First-principles data

Compound & Space group & Theory & Real permittivity ε′ at 633 nm & Imaginary part of the dielectric function at 633 nm \\
\hline
HfTaFe$_4$ & F$\bar{4}$3m, #216 & r²SCAN & 1.8 & 36 \\
ScHfSnC & P63mc & r²SCAN & 3.3 & 19 \\